Simulation summary

DFT-r2SCAN run on SnKF₃ [R3̄] finished: energy of formation = -2.69 eV/atom
DFT-PBEsol run on L12 Cu₃Pd finished: energy of formation = -0.10 eV/atom
DFT-r2SCAN run on Ni₄Pt₄Fe [I4/mmm] finished: energy of formation = -0.20 eV/atom
DFT-PBEsol run on In₂Pd [Fddd] finished: energy of formation = -0.43 eV/atom
DFT-PBEsol run on Sn₂Pb₄CaSrTe₈ [I4/mmm] finished: energy of formation = -0.67 eV/atom
r2SCAN+SOC run on TiCuGe [Pnma] (remark: doubtful: it includes the strain energy of another functional's geometry) finished: energy of formation = -0.47 eV/atom
DFT (LDA) run on AgLaSeTe [R3̄m] (remark: doubtful: it includes the strain energy of another functional's geometry) finished: energy of formation = -1.11 eV/atom
DFT-PBEsol run on SrRuPb2O6 [P21/c] finished: energy of formation = -1.49 eV/atom